First-principles data

r2SCAN run on MnCu4In (space group No. 216), +1% uniaxial strain along [110] finished: D_calc = 8.491 g/cm³, average nearest-neighbor distance = 2.573 Å, minimum first-shell distance around In = 2.855 Å, longest In bond length in the first coordination shell = 3.005 Å, average lateral strain = -0.315 %
r2SCAN run on LaRhGa (space group Amm2) finished: D_calc = 7.638 g/cm³, average nearest-neighbor distance = 2.689 Å, a-axis lattice constant = 4.198 Å, lattice parameter b = 3.922 Å, unit-cell parameter c = 8.227 Å, ⟨d_NN⟩ (Rh site, 3-fold coordination) = 2.524 Å
r2SCAN run on La6P2Se3S (space group No. 5) finished: D_calc = 5.800 g/cm³, average nearest-neighbor distance = 2.978 Å, a-axis lattice constant = 7.406 Å, lattice parameter b = 12.89 Å, unit-cell parameter c = 7.409 Å, conventional-cell β = 109.5 degrees
r2SCAN run on Zr2CB (space group No. 99) finished: D_calc = 6.145 g/cm³, average nearest-neighbor distance = 2.345 Å, a-axis lattice constant = 3.401 Å, unit-cell parameter c = 14.39 Å, ⟨d_NN⟩ (B site, 6-fold coordination) = 2.420 Å
r2SCAN run on VTi3Si2Ge2 (space group No. 47) finished: D_calc = 5.552 g/cm³, average nearest-neighbor distance = 2.575 Å, a-axis lattice constant = 3.580 Å, lattice parameter b = 4.432 Å, unit-cell parameter c = 7.465 Å, ⟨d_NN⟩ (V site, 12-fold coordination) = 2.764 Å
r2SCAN+D3(BJ) run on Bi2Se2IBr (space group Pm) finished: D_calc = 6.367 g/cm³, average nearest-neighbor distance = 2.922 Å, mean bond length at the I site for 3-fold coordination = 3.255 Å, mean bond length at the Br site for 3-fold coordination = 3.097 Å
r2SCAN run on Mn4InAl (space group No. 65) finished: D_calc = 7.949 g/cm³, average nearest-neighbor distance = 2.432 Å, a-axis lattice constant = 3.921 Å, lattice parameter b = 9.839 Å, unit-cell parameter c = 3.916 Å, ⟨d_NN⟩ (In site, 14-fold coordination) = 2.771 Å
r2SCAN run on SnZn3Se2Te2 (space group No. 38) finished: D_calc = 5.501 g/cm³, average nearest-neighbor distance = 2.561 Å, a-axis lattice constant = 4.178 Å, lattice parameter b = 9.579 Å, unit-cell parameter c = 10.98 Å, ⟨d_NN⟩ (Sn site, 4-fold coordination) = 2.913 Å
r2SCAN run on Ta2TiCN2 (space group Ama2) finished: D_calc = 11.02 g/cm³, average nearest-neighbor distance = 2.087 Å, a-axis lattice constant = 5.798 Å, lattice parameter b = 9.193 Å, unit-cell parameter c = 5.086 Å, ⟨d_NN⟩ (Ti site, 6-fold coordination) = 2.155 Å
r2SCAN run on Ba2GaO3Cl (space group No. 129) finished: D_calc = 5.718 g/cm³, average nearest-neighbor distance = 2.334 Å, a-axis lattice constant = 4.021 Å, unit-cell parameter c = 15.37 Å, ⟨d_NN⟩ (Ga site, 5-fold coordination) = 2.008 Å
r2SCAN run on BaRhAl6 (space group No. 123) finished: D_calc = 4.079 g/cm³, average nearest-neighbor distance = 2.687 Å, a-axis lattice constant = 4.362 Å, unit-cell parameter c = 8.603 Å, ⟨d_NN⟩ (Rh site, 8-fold coordination) = 2.562 Å
r2SCAN run on Mg2SeTe (space group No. 122) finished: D_calc = 3.554 g/cm³, average nearest-neighbor distance = 2.640 Å, a-axis lattice constant = 6.210 Å, unit-cell parameter c = 12.37 Å, mean bond length at the Mg site for 4-fold coordination = 2.689 Å
PBEsol run on CaBe2PAs (space group I4mm) finished: D_calc = 3.378 g/cm³, average nearest-neighbor distance = 2.403 Å, a-axis lattice constant = 3.633 Å, unit-cell parameter c = 12.21 Å, ⟨d_NN⟩ (Ca site, 20-fold coordination) = 3.384 Å
r2SCAN run on BeHg6Se5Te2 (space group No. 160) finished: D_calc = 7.535 g/cm³, average nearest-neighbor distance = 2.607 Å, a-axis lattice constant = 4.351 Å, unit-cell parameter c = 75.12 Å, ⟨d_NN⟩ (Be site, 4-fold coordination) = 2.506 Å
r2SCAN run on ZrGeO4 (space group No. 119) finished: D_calc = 5.068 g/cm³, average nearest-neighbor distance = 1.927 Å, a-axis lattice constant = 3.824 Å, unit-cell parameter c = 10.21 Å, ⟨d_NN⟩ (Ge site, 6-fold coordination) = 1.925 Å
r2SCAN run on Ga3NP2 (space group No. 25) finished: D_calc = 4.663 g/cm³, average nearest-neighbor distance = 2.138 Å, a-axis lattice constant = 3.636 Å, lattice parameter b = 10.97 Å, unit-cell parameter c = 5.092 Å, ⟨d_NN⟩ (P site, 4-fold coordination) = 2.325 Å
r2SCAN run on AuAlSe2 (space group No. 15) finished: D_calc = 7.134 g/cm³, average nearest-neighbor distance = 2.455 Å, a-axis lattice constant = 15.26 Å, lattice parameter b = 3.775 Å, unit-cell parameter c = 6.477 Å, conventional-cell β = 107.7 degrees
PBEsol run on ZnSn3 (space group No. 139) finished: D_calc = 7.341 g/cm³, average nearest-neighbor distance = 3.161 Å, a-axis lattice constant = 4.845 Å, unit-cell parameter c = 8.125 Å, ⟨d_NN⟩ (Zn site, 12-fold coordination) = 3.249 Å
r2SCAN run on Cs5HBrF3 (space group No. 8) finished: D_calc = 4.132 g/cm³, average nearest-neighbor distance = 3.025 Å, a-axis lattice constant = 14.51 Å, lattice parameter b = 4.436 Å, unit-cell parameter c = 11.39 Å, conventional-cell β = 118.4 degrees
r2SCAN run on LaCoAl5 (space group P4/mmm) finished: D_calc = 4.277 g/cm³, average nearest-neighbor distance = 2.645 Å, a-axis lattice constant = 4.278 Å, unit-cell parameter c = 7.057 Å, ⟨d_NN⟩ (La site, 12-fold coordination) = 3.077 Å
HSE06 run on CsRb3TeHI (space group No. 44) finished: D_calc = 3.498 g/cm³, average nearest-neighbor distance = 3.213 Å, a-axis lattice constant = 5.565 Å, lattice parameter b = 5.627 Å, unit-cell parameter c = 19.55 Å, mean shortest distance from Cs to any other atom = 2.906 Å
r2SCAN run on Ru2GeO (space group No. 160) finished: D_calc = 9.134 g/cm³, average nearest-neighbor distance = 2.216 Å, a-axis lattice constant = 2.866 Å, unit-cell parameter c = 22.30 Å, ⟨d_NN⟩ (Ru site, 3-fold coordination) = 2.216 Å
HSE06 run on RbLiHgSe2 (space group I-4m2) finished: D_calc = 5.455 g/cm³, average nearest-neighbor distance = 2.888 Å, a-axis lattice constant = 4.355 Å, unit-cell parameter c = 14.47 Å, ⟨d_NN⟩ (Hg site, 4-fold coordination) = 2.685 Å
r2SCAN run on MgAsO3 (space group R-3) finished: D_calc = 4.650 g/cm³, average nearest-neighbor distance = 1.913 Å, a-axis lattice constant = 5.242 Å, unit-cell parameter c = 13.25 Å, ⟨d_NN⟩ (As site, 6-fold coordination) = 2.000 Å